Calculated properties

| Crystal | Symmetry | Case | Theory | Remark | Result | measured |
|---|---|---|---|---|---|---|
| Ag3As2Ca3P | P-62m | - | LDA | doubtful | elastic modulus C44 50.02 GPa; ν (Hill average) 0.252; longitudinal sound velocity v_l (polycrystalline) 4.930 km s⁻¹; transverse elastic wave velocity in the polycrystal 2.837 km s⁻¹; Debye temperature Θ_D from the average sound velocity 348.3 K | - |
| Mo2Nb (100) surface | Fmmm | 4.8 Å slab | LDA | - | vacuum work function 4.19 eV | - |
| Mg2Pb | Fm-3m | - | PBE | doubtful | mean density of states in a window of roughly ±0.2 eV centred on E_F 0.117 states/eV per atom | - |
| Pt4GeSi | C2/m | - | PBE | doubtful: it includes the strain energy of another functional's geometry | formation energy -0.45 eV/atom | - |
| AlN3Sc2 | C2/m | - | PBE | doubtful | conduction-band effective mass 0.32 m_e | - |
| IrO4Rh | Cmmm | - | PBE | - | lowest optical-branch frequency at the BZ center (negative for an imaginary mode) 158.0 1/cm | - |
| ScSn3 (0001) surface | P6_3/mmc | 11.3 Å slab | vdW-DF-cx | - | mean density of states in a window of roughly ±0.2 eV centred on E_F 0.722 states/eV per atom | - |
| nickel trialuminide (010) surface | C2/m | 6.9 Å slab | PBE | - | vacuum work function 4.17 eV | - |
| Mg2N4SiSn | I-4 | O atom occupying a N lattice site, sublattice concentration 1/16 | PBE | - | a-axis length 4.731 Å; unit-cell parameter c 8.995 Å; mean shortest interatomic distance from the doping site 1.717 Å; per-atom volume change ΔV/V_0 0.885 % | - |
| MoRh | R-3m | neutral Rh vacancy, under -1% of biaxial strain in the (0001) plane ({111} on the underlying cubic axes), 32-atom cell, Mo-rich | PBEsol | - | ΔE_f 3.02 eV | - |
| Hf3O12Sr4Zr | P4/m | - | MACE-MPA-0+D3(BJ) (machine-learned potential) | - | cell volume per atom 13.8 Å3/atom | - |
| As2K4Zn | R-3m | neutral As antisite on the Zn site, 28-atom simulation cell | PBE | - | net spin magnetisation per cell 1 Bohr magnetons; largest local spin magnetic moment μ_spin 0.157 Bohr magnetons | - |
| B1 cadmium oxide (001) surface | - | 9.4 Å slab | MACE-MPA-0 (machine-learned potential) | - | surface energy 0.52 J/m² | CdO (Fm-3m): mean surface energy = 0.5 J/m² (rough surface enthalpy from heat of dissolution of powder, heat of solution calorimetry) |
| BiSbSeTe2 | - | neutral Te vacancy (next to 2 Bi and 1 Sb) in a sheet, 20-atom cell | PBE | - | calculated largest energy gap near the Fermi level 0.463 eV; calculated HOMO-LUMO energy gap ΔE_HL 0.463 eV | - |
| Al2B2BaO7 | R32 | - | PBE | - | formation energy -2.87 eV/atom | - |
| Bi2LaFeO6 | R3 | - | r²SCAN | doubtful | conduction-band effective mass 4.34 m_e | - |
| C3Ta2V (110) surface | I4/mmm | 6.6 Å slab | PBE | - | surface energy 1.46 J/m² | - |
| CaLaSn | P6_3/mmc | neutral Sn antisite on the Ca site, 36-atom supercell, referenced to the pure elements | PET-OMat-S (machine-learned potential) | - | ΔE_f 0.11 eV | - |
| GeO8Si2Sn | P1 | - | MACE-MPA-0+D3(BJ) (machine-learned potential) | - | K_0 16 GPa | - |
| Dy2NbO8Ta | P2 | - | PBEsol | doubtful: the cells may be in different spin or electronic states, so their differences needn't come from the stated change | mass density 8.300 g/cm3; average nearest-neighbor distance ⟨d_NN⟩ 1.973 Å; a-axis length 5.111 Å; lattice parameter b 5.418 Å; unit-cell parameter c 5.287 Å; conventional unit cell angle β 96.68 degrees | - |
| zinc-blende tin carbide | F-43m | - | PBEsol | - | maximum phonon frequency at Γ (simulation cell) 631.3 1/cm | - |
| HgMg2Te4Zn | C2 | - | PET-OMat-S+D3(BJ) (machine-learned potential) | - | cell volume per atom 32.2 Å3/atom | - |
| GeO8SiSn2 | Cmm2 | neutral O monovacancy (site 1 of 4), 24-atom supercell, referenced to the pure elements | PBEsol | - | ΔE_f 4.01 eV | - |
| AlGaInP3 | P3m1 | - | PBEsol | - | cell volume per atom 21.9 Å3/atom | - |
| TiRuGe | P4/nmm | - | PET-MAD-S 1.6 (machine-learned potential) | - | formation energy -0.61 eV/atom | - |
| AsNiRh | P4/nmm | neutral Rh antisite on the Ni site, 24-atom supercell, referenced to the pure elements | LAK | doubtful: it includes the strain energy of another functional's geometry | ΔE_f 0.48 eV | - |
| Ge5Si3 | Cm | P substituting for Si (site 1 of 3), 8.33% P | AM05 | - | calculated HOMO-LUMO energy gap ΔE_HL 0.000 eV | - |
| CN3Zr4 | C2/m | neutral Zr monovacancy (next to 2 C and 4 N), 32-atom supercell, referenced to the pure elements | LDA | doubtful: it includes the strain energy of another functional's geometry | ΔE_f 6.61 eV | - |
| Ni3Sn-type Ni3Zr | - | neutral Zr monovacancy, 24-atom simulation cell | AM05 | - | mean density of states in a window of roughly ±0.4 eV centred on E_F 1.161 states/eV per atom | - |
| Al2C4Ta3Ti3 | P3m1 | Ag atom occupying a Ti lattice site (site 3 of 3), dopant: Ag, 8.33% | PBEsol | - | mean density of states in a window of roughly ±0.4 eV centred on E_F 0.364 states/eV per atom | - |
| hexagonal lanthanum oxide | - | N atom occupying an O lattice site (6-fold site), +1.5% biaxial strain in the (0001) plane, 1/18 doping | SevenNet-0 (machine-learned potential) | - | substitution energy E_sub 4.89 eV | - |
| cubic zinc sulfide (110) surface | - | 5.8 Å slab | PBEsol+D3 | - | surface energy 0.88 J/m² | - |